DFT results

Sn3WO6 (C2/c), gap: HSE06, wavelength: 405, thickness: 500 by r2SCAN with spin-orbit coupling, by independent particles and with the shift to HSE06's gap -> spread of the onset of absorption between polarisations with spin-orbit coupling 0.13 eV, absorption coefficient at 405 nm with spin-orbit coupling 10.57 per μm, limiting solar efficiency of a film 500 nm thick with spin-orbit coupling 8.6 %, electronic permittivity by independent particles with spin-orbit coupling 5.63
tetragonal AlTl₂F₅ (#123), gap: HSE06, wavelength: 589, thickness: 500 by r2SCAN with spin-orbit coupling, by independent particles and with the shift to HSE06's gap -> spread of the onset of absorption between polarisations with spin-orbit coupling 0.22 eV, absorption coefficient at 589 nm with spin-orbit coupling 0 per μm, limiting solar efficiency of a film 500 nm thick with spin-orbit coupling 0.0 %, electronic permittivity by independent particles with spin-orbit coupling 2.89, Abbe number with spin-orbit coupling 28.7
tetragonal SnMgTl₂Te₄ (#121), gap: HSE06, wavelength: 589, thickness: 500 by r2SCAN with spin-orbit coupling, by independent particles and with the shift to HSE06's gap -> spread of the onset of absorption between polarisations with spin-orbit coupling 0.15 eV, absorption coefficient at 589 nm with spin-orbit coupling 23.19 per μm, limiting solar efficiency of a film 500 nm thick with spin-orbit coupling 17.5 %, electronic permittivity by independent particles with spin-orbit coupling 11.22
Bi2WO6 (Aea2), gap: HSE06, wavelength: 589, thickness: 500 by r2SCAN with spin-orbit coupling, by independent particles and with the shift to HSE06's gap -> spread of the onset of absorption between polarisations with spin-orbit coupling 0.13 eV, absorption coefficient at 589 nm with spin-orbit coupling 0 per μm, limiting solar efficiency of a film 500 nm thick with spin-orbit coupling 0.7 %, electronic permittivity by independent particles with spin-orbit coupling 5.63, Abbe number with spin-orbit coupling 19.0